DFT results

Within HSE06, CoAg2F6 (P2_1/c) is found to have a largest unsigned sphere-projected magnetic moment among cobalt sites of 3.13 μB, a largest unsigned sphere-projected magnetic moment among silver sites of 0.34 μB and a largest unsigned sphere-projected magnetic moment among fluorine sites of 0.17 μB.
Within r2SCAN, In6Ag3Ba2 (P-62m) is found to have a mean Bader charge on barium atoms of 1.28 e, a mean Bader charge on silver atoms of -0.68 e and a mean Bader charge on indium atoms of -0.09 e.
Within r2SCAN, Sr2CaAl2P4 (C2/m) is found to have a computed direct band gap of 0.81 eV.
Au2Mg4Ba (P4_2/mnm) was studied in r2SCAN, where its modulus of the magnesium nuclear quadrupole coupling e²Qq/h equals 5.04 MHz and its position of the highest-frequency peak in the magnesium NQR spectrum equals 1.40 MHz.
PuK2I4Br2 (C2/m) was studied in r2SCAN+U, where its net magnetization equals 0.0 μ_B/atom.
FeLi6N4 (P4_2/nmc) was studied in r2SCAN, where its conduction-band effective mass equals 1.40 m₀.
Within r2SCAN+rVV10, C11H10N2O5 (P-1) is found to have a hole mass 7° off the a-axis of 22 m₀.
InAg8Ca3 (R3m) was studied in r2SCAN, where its intraband plasma frequency equals 3.74 eV, its r.m.s. Fermi speed equals 5.35 ×10⁵ m/s, its product of electrical resistivity ρ and carrier mean free path λ equals 21.6 ×10⁻¹⁶ Ω m², its lowest Drude plasma frequency equals 3.47 eV, its largest principal plasma frequency equals 4.23 eV and its resistivity × MFP along the best axis equals 18.9 ×10⁻¹⁶ Ω m².
Within r2SCAN, SnPd3Ca2 (R-3m) is found to have a Ca-site Vzz of 0.39 ×10²¹ V/m², a ηQ(Ca) of 0.00, a modulus of the calcium nuclear quadrupole coupling e²Qq/h of 0.385 MHz, a position of the highest-frequency peak in the calcium NQR spectrum of 0.082 MHz, a Pd-site Vzz of -7.69 ×10²¹ V/m² and a ηQ(Pd) of 0.36.
In2NbHf (P4/mmm) was studied in r2SCAN, where its mean Bader charge on hafnium atoms equals 1.04 e, its mean Bader charge on niobium atoms equals 0.18 e and its mean Bader charge on indium atoms equals -0.61 e.
Within r2SCAN, Hf4InSnC2 (P-6m2) is found to have a partial DOS of Hf 5d states at EF per eV and Hf atom of 0.45, a partial DOS of In 5s states at EF per eV and In atom of 0.022, a partial DOS of In 5p states at EF per eV and In atom of 0.17, a partial DOS of Sn 5s states at EF per eV and Sn atom of 0.033, a partial DOS of Sn 5p states at EF per eV and Sn atom of 0.26 and a partial DOS of C 2p states at EF per eV and C atom of 0.050.
Al6AgPd5 (P2/m) was studied in r2SCAN, where its reflectivity for light of wavelength 450 nm equals 40 %, its reflectivity for light of wavelength 550 nm equals 18 %, its reflectivity for light of wavelength 633 nm equals 82 % and its reflectivity for light of wavelength 650 nm equals 86 %.